Calculations on TiNi2Si2O8 (#2) with r²SCAN+U yield a net magnetization of 0.00 μB per atom.
Calculations on AgBa4Na3Te3SeF4 (#8) with r²SCAN+rVV10 yield a net magnetization of 0.00 μB per atom.
With DFT (r2SCAN), we obtain for Ga7Ir3Nb20 (#6) a net magnetization of 0.00 μB per atom.
Calculations on OsPr6Br10 (#2) with r²SCAN+rVV10 (remark: 4f moments left out; the magnetic order is undecided) yield a net magnetization of 0.12 μB per atom.
Calculations on Mg4Se3S (#65) with r²SCAN+rVV10 yield a net magnetization of 0.00 μB per atom.
Calculations on NiCoAs (#38) with DFT (r2SCAN) yield a net magnetization of 0.00 μB per atom.
With DFT (r2SCAN), we obtain for Sc3CuSiS7 (#148) a net magnetization of 0.00 μB per atom.
Calculations on NbTaHf2Ba3O12 (#65) with hybrid DFT (HSE06) yield a net magnetization of 0.00 μB per atom.
With HSEsol, we obtain for Ti7CaBa31SiN32 (#1) a net magnetization of 0.00 μB per atom.
Calculations on Cs2Sr3Ti4O13H2 (#42) with r²SCAN+rVV10 yield a net magnetization of 0.00 μB per atom.
Calculations on CdZnNH2F3 (#31) with hybrid DFT (HSE06) yield a net magnetization of 0.00 μB per atom.
Calculations on ZnBaS2 (#15) with r²SCAN+rVV10 yield a net magnetization of 0.00 μB per atom.
Calculations on InPd2Ni2AcLa4 (#47) with DFT (r2SCAN) (remark: the magnetic order is undecided) yield a net magnetization of 0.03 μB per atom.
With DFT (r2SCAN), we obtain for Fe7Co11 (Cmmm) a net magnetization of 2.26 μB per atom.
Calculations on TiAlAsO6 (#149) with hybrid DFT (HSE06) yield a net magnetization of 0.00 μB per atom.
Calculations on IrScLaBaSiO3 (#129) with DFT (r2SCAN) yield a net magnetization of 0.00 μB per atom.
With DFT (r2SCAN), we obtain for ScPtP (F-43m) a net magnetization of 0.00 μB per atom.
Calculations on Ga2CaSiO6 (#14) with DFT (r2SCAN) yield a net magnetization of 0.00 μB per atom.
Calculations on MgPb3Se4 (#166) with r²SCAN+rVV10 yield a net magnetization of 0.00 μB per atom.
With r²SCAN+rVV10, we obtain for TiNiF8 (#113) a net magnetization of 0.00 μB per atom.
With DFT (r2SCAN), we obtain for Al2Cu3Ca (#191) a net magnetization of 0.00 μB per atom.
Calculations on Ca3MoO6 (R3) with DFT (r2SCAN) yield a net magnetization of 0.00 μB per atom.
With DFT (r2SCAN), we obtain for Al7Cu5Ca (#44) a net magnetization of 0.00 μB per atom.
Calculations on W6Ti6CsN15 (#162) with DFT (r2SCAN) yield a net magnetization of 0.00 μB per atom.
With HSEsol, we obtain for Tl3AsO4 (thallous arsenate) (#173) a net magnetization of 0.00 μB per atom.
With DFT (r2SCAN), we obtain for Ge2Si (#51) a net magnetization of 0.00 μB per atom.
With r²SCAN+rVV10, we obtain for Hg3As4O12I2 (#2) a net magnetization of 0.00 μB per atom.
Calculations on Ti6Sn4W3MoO32 (P1) with DFT (r2SCAN) yield a net magnetization of 0.00 μB per atom.
Calculations on VAg3Te4 (#215) with DFT (r2SCAN) yield a net magnetization of 0.00 μB per atom.
With DFT (r2SCAN), we obtain for W2MgRb4O6F6 (#166) a net magnetization of 0.00 μB per atom.
Calculations on K2NaAu (Cmcm) with r²SCAN+rVV10 yield a net magnetization of 0.00 μB per atom.
With r²SCAN+rVV10, we obtain for Al3AgSb2Te2 (#115) a net magnetization of 0.00 μB per atom.